Simulation summary

RPBE run on tetragonal ScAlN2 (#123), +2% uniaxial strain parallel to [100] finished: strain energy per atom = 4.720 meV per atom, σ_uniaxial (tensile > 0) = 7.366 GPa
MACE-MPA-0 (machine-learned potential) run on monoclinic Nb8AsP7 (#5), [100]–[010] shear strain: +1.5% finished: strain energy per atom = 1.061 meV per atom, shear component of the stress tensor = 1.439 GPa